DFT results

Crystal  Space group  System  Functional  Remark  Result
monoclinic NaBS2O8  P2/c  p-type carriers  HSE06 + SOC  The holes are so heavy that they may hop rather than move in bands, which the calculation assumes  Seebeck coefficient at 300 K (doping 1e+18 per cm³) 668 μV/K; Seebeck coefficient at 300 K (doping 1e+19 per cm³) 470 μV/K; Seebeck coefficient at 300 K (doping 1e+20 per cm³) 274 μV/K; Seebeck coefficient at 300 K (doping 1e+21 per cm³) 100 μV/K
orthorhombic Y2FeRuO7  Imma  300 K  r2SCAN+U  -  median free path (heat carriers) 31 nm; median speed (heat carriers) 3.6 km/s; median lifetime (heat carriers) 6.9 ps